[PBEsol] (110) InZnBa2 surface (Fm-3m, no. 225), 14.5 Å thick: work function Φ = 2.68 eV
[r2SCAN] K2B2Se7 (P-1, no. 2), neutral antisite Se on the B sublattice, 44-atom host supercell: M_tot per cell = 1 μB, maximum local spin moment = 0.298 μB